Simulation summary

Formula  Space group  Case  Method  Result  observed
Cu1 La1 Ni1 Sc1  Amm2  in the unit cell of LaYNiCu  v2-sregTM  DOS within ~0.2 eV of EF 0.956 states/eV per atom  -
Al1 Ir2 Si1 Sr2  P4mm  -  TM  DOS within ~0.2 eV of EF 0.501 states/eV per atom  -
La3 O1 Sn1  Pm3̄m  (001) in-plane biaxial strain of -0.8%  AM05  DOS within ~0.2 eV of EF 0.943 states/eV per atom; total energy per atom referenced to zero strain 1.734 meV/atom; mean biaxial stress (tension positive) -1.320 GPa  -
Cu3 Se2  R32  in the unit cell of Pd₃Se₂  BLYP  DOS within ~0.2 eV of EF 1.022 states/eV per atom  -
Au2 In1 Pd1 Sb2  R3m  -  HSE06  DOS within ~0.2 eV of EF 0.406 states/eV per atom  -
Cu1 Ge1 Sb1 Te1  R3m  -  TASK  DOS within ~0.2 eV of EF 0.132 states/eV per atom  -
Au4 Nb1  I4/m  -  HISS  DOS within ~0.2 eV of EF 0.534 states/eV per atom  -
C4 Si1 Ta2 W1  P3m1  under biaxial strain of +1.6% in the (0001) plane, other dimensions fixed  LDA  DOS within ~0.2 eV of EF 0.508 states/eV per atom; total energy per atom referenced to zero strain 9.363 meV/atom; mean biaxial stress (tension positive) 7.260 GPa  -
L12 PtPd3  Pm-3m  -2% biaxial strain in the (001) plane  MS-B86bl  DOS within ~0.2 eV of EF 1.729 states/eV per atom; total energy per atom referenced to zero strain 7.484 meV/atom; mean biaxial stress (tension positive) -4.335 GPa  -
TiTaNb2C2  P3m1  -  WC  DOS within ~0.2 eV of EF 0.723 states/eV per atom  -
fcc platinum  -  under biaxial strain of +1% in the (110) plane, other dimensions fixed  r2SCAN  DOS within ~0.2 eV of EF 1.793 states/eV per atom; Fermi velocity averaged over the Fermi surface 4.266 10⁵ m/s; polarization-averaged intraband plasma energy 8.657 eV; ⟨ρλ⟩ (orientational average) 3.671 10⁻¹⁶ Ω m²; total energy per atom referenced to zero strain 5.511 meV/atom; mean biaxial stress (tension positive) 5.455 GPa  unstrained Pt (Fm-3m): plasma energy = 5.1 eV
Ag1 Cu6 Ir1  P4/mmm  -  AM05  DOS within ~0.2 eV of EF 0.525 states/eV per atom  -